[MACE-MPA-0 (machine-learned potential)] InCu7O4 (C2/m), +3.6% biaxial strain in the (001) plane, other dimensions held: elastic strain energy = 14.29 meV/atom, mean in-plane stress (negative in compression) = 4.021 GPa
[Tersoff (force field)] 4H-Ge (P63/mmc), -1.5% biaxial strain in the (0001) plane: elastic strain energy = 6.018 meV/atom, mean in-plane stress (negative in compression) = -2.910 GPa
[PBE] ordered Mg0.25Zn0.75O (I-42m, tetragonal), biaxially strained by +3% in the (100) plane: elastic strain energy = 6.333 meV/atom, mean in-plane stress (negative in compression) = 2.683 GPa
[PET-OMat-S (machine-learned potential)] Sr2InSbN4 (C2/m, monoclinic), biaxially strained by -1.5% in the (001) plane: elastic strain energy = 4.634 meV/atom, mean in-plane stress (negative in compression) = -3.445 GPa
[MACE-MPA-0 (machine-learned potential)] SrCaGaTaO6 (I-4, tetragonal), biaxially strained by +3.6% in the (001) plane: elastic strain energy = 20.59 meV/atom, mean in-plane stress (negative in compression) = 6.978 GPa
[PBEsol] Pb2GeS3 (P-3m1, trigonal), biaxially strained by +1.2% in the (0001) plane: elastic strain energy = 1.788 meV/atom, mean in-plane stress (negative in compression) = 1.048 GPa
[SevenNet-l3i5 (machine-learned potential)] Rb2PdF6 (Fm-3m), -1% biaxial strain in the (001) plane: elastic strain energy = 0.298 meV/atom, mean in-plane stress (negative in compression) = -0.259 GPa
[PET-OMAD-S (machine-learned potential)] ordered Ge0.875Si0.125 (C2/m, monoclinic), +1% (001) biaxial strain, out-of-plane dimension fixed: elastic strain energy = 2.295 meV/atom, mean in-plane stress (negative in compression) = 1.594 GPa
[PBE] ordered Mg0.5Zn0.5O (P3m1, trigonal), +2% (10-10) biaxial strain, out-of-plane dimension fixed: elastic strain energy = 7.541 meV/atom, mean in-plane stress (negative in compression) = 4.976 GPa
[MACE-MPA-0 (machine-learned potential)] ordered Hg0.8Mg0.2Se0.2Te0.8 (I-4, tetragonal), uniaxial strain ε = +1.5% along [110]: elastic strain energy = 0.749 meV/atom, uniaxial stress σ (positive in tension) = 0.461 GPa
[MACE-MPA-0 (machine-learned potential)] CaIn2Si2 (P4mm), +3% biaxial strain in the (001) plane, other dimensions held: elastic strain energy = 9.324 meV/atom, mean in-plane stress (negative in compression) = 1.637 GPa
[LDA] H2O (P42nm), +1.2% uniaxial strain along [001]: elastic strain energy = 0.074 meV/atom, uniaxial stress σ (positive in tension) = 0.475 GPa
[PET-OMAD-S+D3(BJ) (machine-learned potential)] Al4B3P7 (Cm, monoclinic), biaxially strained by +1% in the (001) plane: elastic strain energy = 2.235 meV/atom, mean in-plane stress (negative in compression) = 2.220 GPa
[MACE-MPA-0 (machine-learned potential)] TiVO4 (P-42_1m, tetragonal), biaxially strained by -3% in the (100) plane: elastic strain energy = 16.15 meV/atom, mean in-plane stress (negative in compression) = -7.986 GPa
[PET-OMAD-S (machine-learned potential)] ordered CdS0.5Te0.5 (P3m1, trigonal), biaxially strained by +0.75% in the (0001) plane: elastic strain energy = 0.761 meV/atom, mean in-plane stress (negative in compression) = 0.556 GPa
[PET-MAD-S 1.6 (machine-learned potential)] ordered Ge0.25Si0.75C (Cm, monoclinic), +1.5% [001]/[010] shear strain: elastic strain energy = 1.236 meV/atom, shear stress σs = 2.539 GPa
[PET-OMat-S+D3(BJ) (machine-learned potential)] corundum-type In2O3 (R-3c), +1% biaxial strain in the (11-20) plane: elastic strain energy = 1.795 meV/atom, mean in-plane stress (negative in compression) = 2.170 GPa
[vdW-DF2] WSeTe, 2D slab, uniaxial strain εxx = +6%, x ∥ shortest lattice vector: elastic strain energy = 23.54 meV/atom, 2D uniaxial stress σ (positive in tension) = 3.310 N/m
[PBE] ordered CsCl0.5Br0.5 (P4mm, tetragonal), biaxially strained by -1.5% in the (001) plane: elastic strain energy = 2.342 meV/atom, mean in-plane stress (negative in compression) = -0.519 GPa
[rVV10] IrCo3Si4 (R3, rhombohedral), uniaxial strain ε = +1% along [0001]: elastic strain energy = 1.035 meV/atom, uniaxial stress σ (positive in tension) = 2.775 GPa
[PET-OMAD-S (machine-learned potential)] ordered In0.8Al0.2As (Cm, monoclinic), uniaxial strain ε = -3% along [010]: elastic strain energy = 5.546 meV/atom, uniaxial stress σ (positive in tension) = -2.226 GPa
[GFN1-xTB (tight binding)] Sn7Si5 (P3m1), -3% biaxial strain in the (0001) plane, other dimensions held: elastic strain energy = 19.64 meV/atom, mean in-plane stress (negative in compression) = -3.834 GPa
[PET-OMat-S (machine-learned potential)] CuNiF4 (Cmmm, orthorhombic), +3% [100] uniaxial strain, lateral dimensions fixed: elastic strain energy = 5.840 meV/atom, uniaxial stress σ (positive in tension) = 5.205 GPa
[PET-OMAD-S (machine-learned potential)] ordered Ba0.5Sr0.5TiO3 (P4mm, tetragonal), biaxially strained by +1% in the (110) plane: elastic strain energy = 1.993 meV/atom, mean in-plane stress (negative in compression) = 2.584 GPa